Calculated properties

Crystal, Space group, Case, Method, Remark, Result
BaSrO2, P4/mmm, -, DFT-PBEsol, -, volume 19 Å3/atom
orthorhombic TaScO4, Cmc21, pressurized to 12 GPa, DFT-PBEsol, -, maximum distance from O to its first-shell neighbors 2.156 Å; relative volume change -9.514 %
ordered ZrS1.5Se0.5, -, two-dimensional (2D) nanosheet, r2SCAN+rVV10, doubtful: it includes the strain energy of another functional's geometry, heat of formation -1.7 eV per atom
orthorhombic ordered W0.5Mo0.5, Cmmm, -0.8% [001] uniaxial strain, LDA (VWN), -, D(E) averaged from about 0.2 eV below to about 0.2 eV above EF 0.560 states/eV per atom; average electron speed at the Fermi level 7.605 10⁵ m/s